First-principles data

Task: estimate the DFT-PBE result for ZnSnSSe in P4/mmm.
Answer: calculated density 5.497 g/cm^3, mean NN distance 2.783 angstrom, a-axis lattice constant 3.936 angstrom, lattice constant c 5.754 angstrom and average nearest-neighbor distance at the 6-coordinate Zn site 2.815 angstrom

Q: What does DFT-PBE give for Pb₂HfTiO₆ in #44?
A: The calculated density is 8.880 g/cm^3, the mean NN distance is 2.050 angstrom, the a-axis lattice constant is 5.792 angstrom, the b-axis length is 8.105 angstrom, the lattice constant c is 5.870 angstrom and the average nearest-neighbor distance at the 6-coordinate Hf site is 2.111 angstrom.